Within DFT (LDA), an ultrathin sheet of rhombohedral GeI₂ in R3̄m (1L) is found to have an ionization energy of 6.04 eV.

Within DFT-HSE06, orthorhombic TiNi₂CuAl₂(010) in Amm2 (4.2 Å thick) is found to have a WF of 4.67 eV.

Within DFT-PBEsol, tetragonal La₃Zn₂Al(110) in P4/mmm (10.4 Å thick) is found to have a surface energy σ of 0.87 J/m².

Within PET-OMAD-S (machine-learned potential), a neutral missing N atom (v_N) in trigonal Mg₂Zr₄CN in P3̄m1 (pure-element reservoirs, 32-atom supercell) is found to have an E_form of 4.43 eV.

Within DFT-HSE06, neutral antisite Rh on the Pt sublattice (Rh_Pt) in orthorhombic RuRhPtAl₃ in Amm2 (24-atom supercell) is found to have a mean density of states in a window of roughly ±0.4 eV centred on EF of 0.160 states/eV per atom.

A neutral missing Se atom (v_Se) in tetragonal ordered CdS₀.₅Se₀.₅ in I4₁/amd (32-atom supercell) was studied in DFT-r2SCAN, where its calculated energy separation between the highest filled and lowest empty states equals 0.000 eV.

orthorhombic LaPtGa₂Al(100) in Imm2 (17.0 Å thick) was studied in DFT-PBEsol, where its mean density of states in a window of roughly ±0.2 eV centred on EF equals 0.581 states/eV per atom.

tetragonal Cs₂CuAuCl₂Br₄(100) in I4/mmm (7.5 Å thick) was studied in DFT-HSE06, where its electron affinity (EA) equals 4.73 eV.